With PBEsol on HSE06 geometries, we obtain for a Zr–vacancy defect pair (Zr_Hf–V_O) in o-hafnium oxide (space group Pca2_1, No. 29) (charge +1, spin 1/2, on the O site with 3 Hf at a mean 2.10 Å, about C1 symmetry, nucleus: O with 3 Hf at 2.13 to 2.27 Å and 1 Zr at 2.16 Å, 2.16 Å from the atom with the most spin) (remark: the electron may be partly the host's own) an isotropic ¹⁷O HFCC of -13.4 MHz, a ¹⁷O dipolar hyperfine coupling T (A∥ = a_iso + 2T) of -2.09 MHz, a ¹⁷O NQCC of -1.16 MHz and a net spin within the atom's Voronoi cell of 0.015 electrons.

With transition-state theory on rev-vdW-DF2//r²SCAN+rVV10, we obtain for the etch step (*O)2SiCl2 + HF(g) → (*O)SiCl2F + *OH (HF breaking the Si-O back bond; once the site has reacted with 1 HCl) on Cl-terminated α-cristobalite SiO2(101) (4.9 Cl nm⁻²) (1.63 nm² cell) (remark: r2SCAN+rVV10 missed its lab check on barriers) a log10 of the reaction rate per free site in s⁻¹ from the gas phase at 1 Torr and 25 °C of -15.5, a log10 of the reaction rate per free site in s⁻¹ from the gas phase at 1 Torr and 250 °C of -8.0, a log10 of the reaction rate per free site in s⁻¹ from the gas phase at 1 Torr and 600 °C of -3.9, a log10 of the elementary-step rate constant in s⁻¹ from the adsorbed state at T = 25 °C of -8.9 and a log10 of the elementary-step rate constant in s⁻¹ from the adsorbed state at T = 250 °C of -0.3.